First-principles data

A Ga atom (bonded to 4 O at 1.82 to 1.88 Å) in amorphous InGaZnO4 generated with a cooling rate of 3 K/ps (pristine, quenched model 4) was studied in r²SCAN (remark: such values missed their lab check; a learned potential made the glass), where its quadrupole coupling C_Q of ⁷¹Ga equals -15.0 MHz and its field-gradient asymmetry η equals 0.73.